Q: What does evGW0@r2SCAN give for KGaAsH [P3m1, No. 156]?
A: The calculated band gap is 2.33 eV.

Task: estimate the revTPSS result for Sn$_2$Ge$_2$SSe$_3$ [R3m, No. 160] (remark: doubtful: it relaxed to a cell whose proportions differ from the given one's by over 8%).
Answer: volume 24.0 Å³/atom

Task: estimate the GGA-PBEsol result for Zn2Pt4Sc2PrLa [C222, No. 21].
Answer: mean distance from Pr to its 8 nearest neighbours 3.148 Å

Task: estimate the r²SCAN result for GaAl$_2$As$_2$Sb [I$\bar{4}$m2, No. 119] (at 6 GPa).
Answer: mean lattice thermal conductivity at 300 K 34.35 W/(m K), lattice thermal conductivity across the c axis at 300 K 38.04 W/(m K) and mean lattice thermal conductivity at 300 K with a single isotope of each element 34.88 W/(m K)